Simulation summary

When RbNdS2(10-14) with a Pd5B2(100) overlayer is calculated with r2SCAN+rVV10, the minimum interfacial distance is 2.39 Å and the interfacial dipole shift is 1.65 eV.
When BeTe(110) with a TiTe2(0001) overlayer is calculated with r2SCAN+rVV10, the minimum interfacial distance is 3.87 Å and the interfacial dipole shift is 0.191 eV.
When I41md NbAs(101) on P-3m1 Pd3P2S8(0001) is calculated with r2SCAN+rVV10, the minimum interfacial distance is 2.44 Å and the interfacial dipole shift is -1.27 eV.
We ran r2SCAN+rVV10 on Fm-3m Au(111) on Cc Cu2GeS3(010) and found that its minimum interfacial distance is 2.46 Å and its interfacial dipole shift is 0.263 eV.
We ran r2SCAN+rVV10 on Lu2Si2O7(010) with a HfN(100) overlayer and found that its minimum interfacial distance is 2.22 Å and its interfacial dipole shift is 1.09 eV.
We ran r2SCAN+rVV10 on Ba3V2O8(01-15) with an YbSi2(11-21) overlayer and found that its minimum interfacial distance is 2.23 Å and its interfacial dipole shift is 0.0457 eV.
When FeSi(100) with an AuSn4(010) overlayer is calculated with r2SCAN+rVV10, the minimum interfacial distance is 2.51 Å and the interfacial dipole shift is -0.239 eV.
We ran r2SCAN+rVV10 on R-3m Bi3Se4(0001) on R-3 CaSnF6(01-12) and found that its minimum interfacial distance is 2.69 Å and its interfacial dipole shift is 0.620 eV.